DFT results

Within r2SCAN+rVV10, I-42d AgGaSe2(103) on I-42d CuAlTe2(103) (remark: not checked against measurements) is found to have a valence offset (film less substrate) of -0.70 eV and a conduction offset (film less substrate) of -1.45 eV.
tetragonal CsN3(100) on top of trigonal CaSb2O6(10-11) was studied in r2SCAN+rVV10 with HSE06 band edges, where its valence offset (film less substrate) equals 1.41 eV and its conduction offset (film less substrate) equals 2.01 eV.
Within r2SCAN+rVV10 with HSE06 band edges, I-42d CdSnP2(110) on I-42d CuAlTe2(110), fit 3 (remark: this method missed its lab check) is found to have a valence offset (film less substrate) of -0.21 eV and a conduction offset (film less substrate) of -1.12 eV.
Within r2SCAN+rVV10 with HSE06 band edges, monoclinic Ag2SiS3(001) on top of rhombohedral TlSbTe2(10-14) is found to have a valence offset (film less substrate) of -0.89 eV.
I23 Bi12SiO20(110) on Fm-3m LiF(100) was studied in r2SCAN+rVV10 with HSE06 band edges, where its valence offset (film less substrate) equals 2.98 eV.
Within r2SCAN+rVV10 with HSE06 band edges, P21/m HfS3(001) on Fm-3m LiF(100) is found to have a valence offset (film less substrate) of 2.80 eV and a conduction offset (film less substrate) of -7.11 eV.
Within r2SCAN+rVV10 with dielectric-dependent hybrid r2SCAN band edges, tetragonal InGaSb2(100) [zincblende (110)] on top of cubic InSb(110) (remark: not checked against measurements) is found to have a valence offset (film less substrate) of 0.05 eV and a conduction offset (film less substrate) of 0.04 eV.
tetragonal MgGeAs2(001) on top of tetragonal CuAlTe2(001), fit 2 was studied in r2SCAN+rVV10 (remark: not checked against measurements), where its valence offset (film less substrate) equals -0.72 eV and its conduction offset (film less substrate) equals -1.06 eV.